| Crystal | System | Theory | Remark | Result |
|---|---|---|---|---|
| OH-terminated amorphous SiO2 (4.1 OH nm⁻²) | reaction O-H* + Ru(EtCp)2 → O-Ru(EtCp)* + EtCpH (Ru(EtCp)2 = bis(ethylcyclopentadienyl)ruthenium) at a full inhibitor layer of (dimethylamino)dimethyl(3,3,3-trifluoropropyl)silane (bound by SiMe2(C2H4CF3)(NMe2) + H* → SiC5H10F3* + C2H7N; 2.1 per nm²), 1.45 nm² cell | ωB97M-V//r2SCAN+rVV10 | not checked against measurements; an unconfirmed saddle; one patch of a glass that a learned potential made; the slab has a lower form | transition-state energy (relative to the separated reactants) 2.11 eV; activation barrier (from the adsorbed state) 3.05 eV |
| clean (110) surface of tungsten | reaction HfCp(NMe2)3 → C11H22HfN3* + H* (by C-H scission; HfCp(NMe2)3 = (cyclopentadienyl)tris(dimethylamido)hafnium) at a full inhibitor layer of (dimethylamino)dimethyl(octyl)silane (bound by SiMe2(nOct)(NMe2) → SiC11H26N* + CH3*; 1.3 per nm²), 1.48 nm² cell | r2SCAN+rVV10 | not checked against measurements; an unconfirmed saddle | transition-state energy (relative to the separated reactants) 0.35 eV; activation barrier (from the adsorbed state) 1.30 eV; shift of the transition-state energy by the inhibitor (inhibited less uninhibited surface, each at its best site) 3.56 eV |
| bare Cu(111) | reaction Ru(EtCp)(dmpd) → C14H19Ru* + H* (by C-H scission; Ru(EtCp)(dmpd) = (2,4-dimethylpentadienyl)(ethylcyclopentadienyl)ruthenium) at a full inhibitor layer of butanethiol (bound by BuSH → C4H9S* + ½ H2; 6.1 per nm²), 1.48 nm² cell | optB88-vdW//r2SCAN+rVV10 | not checked against measurements; a surface atom is drawn up, over an unknown barrier; from a constrained structure, not a true saddle; includes a rearrangement of the surface; the inhibitors move aside, over an unknown barrier | transition-state energy (relative to the separated reactants) 3.27 eV; activation barrier (from the adsorbed state) 3.87 eV; shift of the transition-state energy by the inhibitor (inhibited less uninhibited surface, each at its best site) 3.09 eV |
| clean (110) surface of molybdenum | reaction InCp → In* + C5H5* (InCp = (cyclopentadienyl)indium) at a full inhibitor layer of aniline (bound by aniline → C6H6N* + ½ H2; 2.6 per nm²), less one molecule per cell,, 1.54 nm² cell | r2SCAN+rVV10 | not checked against measurements | transition-state energy (relative to the separated reactants) -1.58 eV; activation barrier (from the adsorbed state) 0.32 eV; shift of the transition-state energy by the inhibitor (inhibited less uninhibited surface, each at its best site) 1.01 eV; reaction energy (from the separated reactants to the adsorbed products) -2.17 eV |
| clean (0001) surface of ruthenium | reaction SiH(NMe2)3 → Si(NMe2)3* + H* (SiH(NMe2)3 = tris(dimethylamino)silane) at a full inhibitor layer of butanethiol (bound by BuSH → C4H9S* + ½ H2; 5.7 per nm²), less one molecule per cell,, 1.57 nm² cell | rev-vdW-DF2//r2SCAN+rVV10 | not checked against measurements; a higher saddle may lie on the way | transition-state energy (relative to the separated reactants) 2.58 eV; activation barrier (from the adsorbed state) 3.11 eV |
| bare TiN(100) | reaction Ru(tmm)(CO)3 → Ru(tmm)(CO)2* + CO* (Ru(tmm)(CO)3 = tricarbonyl(trimethylenemethane)ruthenium) at a full inhibitor layer of methanesulfonic acid (bound by MeSO3H → CH3SO3* + ½ H2; 5.6 per nm²), less one molecule per cell,, 1.78 nm² cell | r2SCAN+rVV10 | not checked against measurements; its electronic state is in doubt | transition-state energy (relative to the separated reactants) 1.08 eV; activation barrier (from the adsorbed state) 1.90 eV; shift of the transition-state energy by the inhibitor (inhibited less uninhibited surface, each at its best site) 1.85 eV; reaction energy (from the separated reactants to the adsorbed products) 0.17 eV |
| pristine W-terminated WC(0001) surface | reaction Hf(NEtMe)4 → C12H31HfN4* + H* (by C-H scission; Hf(NEtMe)4 = tetrakis(ethylmethylamido)hafnium), 0.88 nm² cell | r2SCAN+rVV10 | this method missed its lab check on barriers; crowded by its periodic images | transition-state energy (relative to the separated reactants) -3.53 eV |
| Si(100)-(2×1), with one OH and one H on each dimer, and every OH on the same side of the row | reaction O-[C3H9Si]* + HfCl4 → O-HfCl3* + [C3H9Si]Cl at a full inhibitor layer of (dimethylamino)trimethylsilane (bound by SiMe3(NMe2) + H* → SiC3H9* + C2H7N; 3.4 per nm²), 1.18 nm² cell | r2SCAN+rVV10 | not checked against measurements; from a constrained structure, not a true saddle | transition-state energy (relative to the separated reactants) 3.04 eV; activation barrier (from the adsorbed state) 3.34 eV |
| amorphous HfO2 with 6.7 OH per nm² | reaction O-[C3H9Si]* + Y(MeCp)3 → O-Y(MeCp)2* + [C3H9Si]MeCp (Y(MeCp)3 = tris(methylcyclopentadienyl)yttrium) at a full inhibitor layer of (dimethylamino)trimethylsilane (bound by SiMe3(NMe2) + H* → SiC3H9* + C2H7N; 2.5 per nm²), 1.19 nm² cell | optB88-vdW//r2SCAN+rVV10 | not checked against measurements; from a constrained structure, not a true saddle; one patch of a glass that a learned potential made | transition-state energy (relative to the separated reactants) 2.55 eV; activation barrier (from the adsorbed state) 3.76 eV |
| clean NiAl(110) | reaction HfCl4 → HfCl3* + Cl* at a full inhibitor layer of butanethiol (bound by BuSH → C4H9S* + ½ H2; 6.5 per nm²), less one molecule per cell,, 0.92 nm² cell | rev-vdW-DF2//r2SCAN+rVV10 | not checked against measurements; the reference layer relaxed to a lower form | transition-state energy (relative to the separated reactants) 1.27 eV; activation barrier (from the adsorbed state) 1.61 eV; shift of the transition-state energy by the inhibitor (inhibited less uninhibited surface, each at its best site) 2.21 eV; reaction energy (from the separated reactants to the adsorbed products) 0.04 eV |
| clean (111) surface of iridium | reaction HfCl4 → HfCl3* + Cl* at a full inhibitor layer of aniline (bound by aniline → aniline*; 1.3 per nm²), 1.59 nm² cell | rev-vdW-DF2//r2SCAN+rVV10 | not checked against measurements | transition-state energy (relative to the separated reactants) -2.02 eV; activation barrier (from the adsorbed state) 0.42 eV; shift of the transition-state energy by the inhibitor (inhibited less uninhibited surface, each at its best site) -0.71 eV; reaction energy (from the separated reactants to the adsorbed products) -2.45 eV |
| non-crystalline Si3N4 with 4.3 surface NH2 and 4.3 surface NH per square nanometer | reaction N-H* + SiCl4 → N-SiCl3* + HCl, 1.16 nm² cell | HSE06-D3(BJ)//r2SCAN+rVV10 | r2SCAN+rVV10 missed its lab check on barriers; a lower path may exist; an adduct forms first, over the path's highest saddle; its edge-sharing tetrahedra may be unusually reactive; one patch of a glass that a learned potential made; the slab has a lower form | transition-state energy (relative to the separated reactants, after an earlier step) -0.58 eV; transition-state energy of an earlier step on adsorption (relative to the separated reactants) -0.40 eV |